DFT results

Compound	Space group	Case	Method	Result
In2TeS4	I4/m, No. 87	-	derived from HSE06, and from the study of self-trapping (r²SCAN+rVV10, with the carrier's self-interaction removed), with any spin-orbit correction	calculated band gap, with any spin-orbit shift, less the depth of the self-trapped hole's level 1.64 eV
Fe15Co12Cu2Ga3	P4/mmm	-	r2SCAN	formation energy -0.1 eV/atom
NaSr4SiS4	C2	neutral S vacancy	r2SCAN	change of the net moment by a vacancy 0.00 μB
NaZn3GaSe5	P212121, No. 19	-	r²SCAN+rVV10	calculated band gap 1.9 eV
Si2N2Te	Cmc21, No. 36	-	HSE06 with spin-orbit coupling where it matters, averaged at 300 K, over all directions	mean hole mass in HSE06 0.50 mₑ
La7Ti8Sb8O45(BO3)	P3, No. 143	-	HSE06	density 5.29 g/cm³; energy above competing phases 39 meV/atom
FeCo4Pt4	C2/m, No. 12	-	r2SCAN	shear modulus 85 GPa; Young's modulus 225 GPa
Zr2VW2ReO16	P1, No. 1	-	r²SCAN+rVV10	density 6.20 g/cm³; energy above competing phases 21 meV/atom; cohesive energy 6.57 eV/atom